Simulation summary

Q: What does DFT-LDA give for monoclinic silicon tetrahydride in C2/c (remark: doubtful: it relaxed to a cell whose proportions differ from the given one's by over 8%)?
A: The V/N is 10.3 Å3/atom.

Task: estimate the r2SCAN meta-GGA result for monoclinic CuAuBi2Te6 in Cm (+0.8% strain applied along the [001] axis).
Answer: calculated band-gap energy 0.35 eV

Task: estimate the r2SCAN meta-GGA result for trigonal K2RuF6 in P-3m1.
Answer: V/N 14.6 Å3/atom

Q: What does DFT-LDA give for tetragonal Ca2CoNi3P4 in P-4m2?
A: The calculated band-gap energy is 0.00 eV.

Task: estimate the r2SCAN meta-GGA result for orthorhombic TiCu2 in Cmcm.
Answer: V/N 13.1 Å3/atom

Task: estimate the DFT (PBEsol) result for Y3Sc3RhPbSi in P-6 (-2.4% biaxial strain in the (0001) plane).
Answer: energy relative to the unstrained structure 9.143 meV atom⁻¹ and mean in-plane stress (negative in compression) -2.509 GPa

Q: What does DFT (PBEsol) give for tetragonal SrMoNO2 in P4/mmm?
A: The density of states within about 0.2 eV of the Fermi energy is 0.217 states/eV per atom.

Q: What does r2SCAN meta-GGA give for rhombohedral Ta8Co3NiAl12 in R-3m?
A: The cell length a is 10.13 Å, the cell parameter along the c axis is 11.78 Å, the crystallographic density Dx is 9.544 g/cc, the average nearest-neighbour interatomic distance is 2.588 Å, the minimum distance from Al to its nearest neighbors is 2.439 Å and the first-shell Al bond distance (max.) is 2.925 Å.